* Ag5Cu3 (C2/m), (100) surface, 4.5 Å film: LDA (remark: doubtful: it includes the strain energy of another functional's geometry) γ_surf 1.71 J/m²